Formula, Symmetry, Theory, Result
C₃₂H₂₀Co₂N₂O₈, "C2/m, no. 12", r2SCAN+rVV10, 46 component of the elastic stiffness tensor in Voigt notation -3.6 GPa
Ba4LuIr3O12, R-3m, r2SCAN, Ba 5p electron count per atom (filled states) 5.9; centroid of the occupied Ba 5p PDOS (E_F = 0) -12.28 eV; Lu 5d electron count per atom (filled states) 1.4; centroid of the occupied Lu 5d PDOS (E_F = 0) -3.88 eV; Lu 4f electron count per atom (filled states) 14; centroid of the occupied Lu 4f PDOS (E_F = 0) -2.86 eV
YbIn2, P63/mmc, r2SCAN, Re ε_r at 633 nm wavelength 21; imaginary permittivity ε″ at 633 nm 47
AlFeMg₃₀O₃₂, "P4/mmm, no. 123", r2SCAN+U, E_hull 40 meV/atom; density 3.70 g/cm^3
AuNa₃S₂, "R3̄c, no. 167", r2SCAN, Au 5d electron count per atom (filled states) 9.5; normalized first moment of the occupied Au 5d projected density of states about the VBM -3.34 eV; S 3p electron count per atom (filled states) 5.1; normalized first moment of the occupied S 3p projected density of states about the VBM -1.60 eV
Al₉Hf₂Sc, "P4/mmm, no. 123", r2SCAN, average Bader volume of Sc 11.5 Å3; average Bader volume of Hf 17.1 Å3; average Bader volume of Al 17.4 Å3
C₁₃H₁₃N₃O₃, "P1̄, no. 2", r2SCAN+rVV10, average Bader charge of C 0.27 e; average Bader charge of H 0.07 e; average Bader charge of O -0.74 e; average Bader charge of N -0.76 e
C18H12O14Yb2, P-1, r2SCAN+rVV10, E_hull 132 meV/atom; cohesive energy (E_coh) 5.52 eV/atom; density 2.75 g/cm^3; E_form (SOC) -0.938 eV/atom